formula  symmetry  functional  result
NbIr2B2  No. 9  GGA-PBE  crystallographic density D_x 14.17 g/cc; decomposition energy ΔE_d (compound minus competing phases) 27 meV atom⁻¹; cohesive energy (E_coh) 7.33 eV/atom; D(E_F) 0.41 per eV per atom
BaV2F6  No. 194  r2SCAN+U  calculated band-gap energy 2.87 eV
Cs3TaSnAs4  No. 12  r²SCAN  crystallographic density D_x 4.33 g/cc; cohesive energy (E_coh) 3.27 eV/atom
SrEuZr2O6  No. 155  r2SCAN+rVV10  crystallographic density D_x 6.25 g/cc; decomposition energy ΔE_d (compound minus competing phases) 12 meV atom⁻¹; cohesive energy (E_coh) 6.97 eV/atom
RaAg2Hg2S4  No. 140  r2SCAN+rVV10  formation enthalpy -0.65 eV/atom
Zr2Te3I  Pm  r2SCAN+rVV10  magnetization M 0.00 μB/atom
HB2O2  No. 122  GGA-PBE  formation enthalpy -1.46 eV/atom
NaBaBO3  No. 12  r²SCAN  crystallographic density D_x 4.50 g/cc; decomposition energy ΔE_d (compound minus competing phases) -36 meV atom⁻¹; cohesive energy (E_coh) 5.71 eV/atom